Mo2Ti2C3Si (P6_3/mmc, #194)
functional: DFT (r2SCAN)
N(E) within ~0.4 eV of E_F: 0.428 states/eV per atom

AlBaSi (P-6m2, #187), Ca_{Ba} defect, 1 in every 8 substituted
functional: DFT (PBEsol)
N(E) within ~0.4 eV of E_F: 0.500 states/eV per atom

ordered Ta0.75Nb0.25C (I4/mmm, #139), Vac_{Ta}⁰ defect (site 2 of 2), 32 atoms per supercell
functional: DFT (PBE)
N(E) within ~0.4 eV of E_F: 0.310 states/eV per atom

Y2Ca2CAs2 (P-6m2, #187), N_{C} defect, 1 in every 4 substituted
functional: AM05
remark: doubtful: the average over energy may be far from the value at the Fermi level itself, and can even change the other way
N(E) within ~0.4 eV of E_F: 0.178 states/eV per atom

fcc Pt
functional: LAK
N(E) within ~0.4 eV of E_F: 1.524 states/eV per atom

MoZrS4 (P-6m2, #187), As_{S} defect (next to 3 Zr), 6.25% As doping
functional: DFT (PBE)
N(E) within ~0.4 eV of E_F: 0.301 states/eV per atom

Li2RhPtGa4 (R-3m), neutral Li vacancy, 32-atom cell
functional: DFT (LDA)
N(E) within ~0.4 eV of E_F: 0.354 states/eV per atom

NbMoS4 (P-6m2), neutral S vacancy (next to 3 Nb), 24-atom cell
functional: PBE+D3(BJ)
N(E) within ~0.4 eV of E_F: 0.279 states/eV per atom